## bare amorphous InGaZnO4, band of the antisymmetric C-H stretch of CH3 bonded to Ga (2 modes per cell) at the reacting site after the step AlMe2* → AlMe* + Me* (earlier: AlMe3 monomer dissociates at its bond to Me), 1.2 nm² cell
r²SCAN+rVV10 results
remark: one small patch, and a learned potential made the glass; the product may have lower forms
mean length of the stretching bonds: 1.092 Å
Cartesian force constant between the bond's two atoms (along the bond): 30.8 eV/Å²

## Ge(111) with each top-layer Ge atom bearing one H, reaction Ge-H* + WF6 → Ge-WF5* + HF (ligand exchange on a hydrogen-ended surface), 1.25 nm² cell
rev-vdW-DF2//r²SCAN+rVV10 results
remark: not checked against measurements
adsorption energy before reaction (negative if bound): -0.24 eV
reaction energy (from the separated reactants to the separated products): 0.89 eV
reaction energy (from the separated reactants to the adsorbed products, before desorption): 0.84 eV
desorption energy of the gaseous product: 0.05 eV

## polar orthorhombic (Pca21) Hf0.5Zr0.5O2 with La on 12.5% of the cation sites and compensating vacancies on 3.12% of the O sites, (001) film at 0% biaxial strain, one quasi-random Hf14Zr14La4O62 cell, lowest unconstrained path found for polarization reversal in 32 formula units
r²SCAN+rVV10 results
remark: the saddle is unconfirmed
volume per cation site (at the transition state): 35.05 Å³
calculated band gap (at the transition state): 4.05 eV

## Mg substituting for Al at the Σ5 (310)[001] symmetric tilt grain boundary in θ-CuAl2, one solute atom per 0.91 nm²
r2SCAN meta-GGA results
remark: not checked against measurements
Rice-Wang change in the work of separation per solute atom (negative if embrittling) (solute at its most stable site on either fracture surface): 0.09 eV
change in the work of separation per area (solute at its most stable site on either fracture surface): 0.02 J/m²
free-surface segregation energy from a substitutional site in bulk CuAl2 (negative if bound) (solute at its most stable site on either fracture surface): -0.32 eV

## β-Si3N4(0001) functionalized with NH2 at 6.0/nm² and NH at 6.0/nm², band of the N-H stretch of hydrogen-bonded NH bonded to two Si (the lower in wavenumber of 2 such; one mode per cell) at the reacting site before the step N-H* + N-Hf(NH2)3* → (N)2Hf(NH2)2* + NH3 (earlier: HfCl4 binds at N-H and loses Cl as HCl, then NH3 replaces the grafted group's Cl with NH2, releasing HCl (three times)), 1.5 nm² cell
rev-vdW-DF2 results
remark: such values missed their lab check in r2SCAN+rVV10
harmonic wavenumber: 2986 cm-1

## amorphous In-Ga-Zn oxide (In:Ga:Zn = 5:1:6), O atom (bonded to 1 In and 2 Zn; 3.46 Å from the defect) at an O vacancy with one H 2.5 Å away (charge -1; as H on metal; the missing O was bonded to 3 In; the metals nearest to the vacant site are In at 1.9 Å, In at 2.2 Å, In at 2.4 Å, In at 2.5 Å and Ga at 3.6 Å)
r2SCAN meta-GGA results
remark: such values missed their lab check; a learned potential made the glass; it may ionize in a larger cell; metals trap two of the electrons, and in HSE06 such forms are almost never as stable as charge +1; includes a lasting rearrangement of the glass; the sign means little, as η is near 1
quadrupole coupling C_Q of ¹⁷O: -3.23 MHz
field-gradient asymmetry η: 0.94

## α-cristobalite SiO2(101) with 4.9 single silanols per nm², reaction Zn-O-H* + GaMe3 → Zn-O-GaMe2* + CH4 (next cycle's ligand exchange; following O-H* + ZnMe2 → O-ZnMe* + CH4 and then O-ZnMe* + H2O → O-Zn(OH)* + CH4; the grafted Zn is bonded to one O and one OH of the surface), 1.63 nm² cell
rev-vdW-DF2//r²SCAN+rVV10 results
remark: not checked against measurements
adsorption energy before reaction (negative if bound): -0.86 eV
reaction energy (from the separated reactants to the separated products): -1.24 eV
reaction energy (from the separated reactants to the adsorbed products, before desorption): -1.32 eV
desorption energy of the gaseous product: 0.08 eV

## reaction Mo((CH3)3CN)2(N(CH3)2)2* → Mo((CH3)3CN)2(N(CH3)2)* + N(CH3)2* on Si-terminated tetragonal MoSi2(112) precovered with 4.8 H per nm², 1.65 nm² cell
harmonic transition-state theory on RPBE//rev-vdW-DF2 results
remark: may be too fast, as any rise to the separated fragments isn't counted
log10 of the reaction probability per collision from the gas (300 °C, if the layer doesn't block it): -16.9

## Ta on Zr's site in amorphous Ni50Zr50, mean over sites
r2SCAN meta-GGA results
remark: this method missed its lab check; a learned potential made the glass; only 1 site gave a value; sites were chosen for an easy hop of the host's atom
activation energy of the vacancy hop relative to Zr's own (barrier difference less binding): 0.58 eV

## In on Hf's site near the interface of amorphous HfO2 on amorphous In3GaZn2O8, 5.6 Å into the amorphous HfO2 from interface 2, at a site bonded to 6 O
TASK results
remark: one site in one model; shallow levels aren't counted
stable charge with the Fermi level at the VBM of amorphous In3GaZn2O8: 1 e
stable charge with the Fermi level at the CBM of amorphous In3GaZn2O8: -1 e

## F⁻-induced Si–O bond scission in the SiGe model cluster SiH2(GeH3)-OH in water, 3 further explicit waters, etchant at 1 mol/L, associative path
DLPNO-CCSD(T)/CBS//B3LYP-D4 plus ωB97M-V/SMD solvation results
remark: this method missed its lab check; the change with temperature is unreliable; rough, as its top isn't a saddle
log10 of the Eyring rate per bond in s⁻¹ (80 °C, 1 mol/L of etchant): -1.1

## one Sn atom on substrate-free monolayer 1H-MoS2 with a Mo-centred vacancy including three of its first-shell S atoms (cut from the top face), where it lands from above
r²SCAN+rVV10 results
shortest Sn-S distance: 2.87 Å